Simulation summary

- Rh (space group #194): HSE03 theoretical Eg 0.00 eV [expt.: Rh (Fm-3m): band gap 0 eV (a metal, no gap)]
- NiTa₂ (space group #129): PBEsol+DMFT theoretical Eg 0.00 eV [expt.: NiTa2 (C16, I4/mcm): band gap 0 eV (a metal, no gap)]
- rock-salt CaO (space group #225), applied [110]–[001] shear of +4.5%: DD-RSH-CAM theoretical Eg 6.90 eV [expt.: unstrained CaO (Fm-3m): band gap 7.0 eV]
- ScInGa2N4 (space group I-4): DFT-HSE06 theoretical Eg 3.09 eV
- Ga₇Pd (space group #225): optB86b-vdW theoretical Eg 0.00 eV
- GaAgY₂ (space group #123): v2-sregTM theoretical Eg 0.00 eV
- MnCuYGe₂ (space group #119), uniaxial strain ∥ [110]: +1.5%: DFT-r2SCAN theoretical Eg 0.00 eV
- LiOH (space group #40): DFT-HSE06 theoretical Eg 6.56 eV
- AlMg₂AgO₄ (space group #121): r2SCAN+rVV10 theoretical Eg 1.60 eV
- Al₂ScCNO (space group #166), uniaxial strain ∥ [11-20]: +1.5%: DFT-r2SCAN theoretical Eg 0.47 eV
- Mg₂SiGeAs₄ (space group #82): DFT-PBEsol theoretical Eg 1.09 eV
- IrMoZrTi (space group #216): DFT-PBEsol theoretical Eg 0.00 eV
- SnCdS2 (space group Pm), on the lattice of SnGeS2: TASK theoretical Eg 1.23 eV
- H2HgNCl (space group Pmma), +1% uniaxial strain along [010]: HSE06+D3 theoretical Eg 3.85 eV
- AuSbSe₂ (space group #166): M05 theoretical Eg 1.65 eV
- TaHf₃O (space group #221): r2SCAN+SOC theoretical Eg 0.00 eV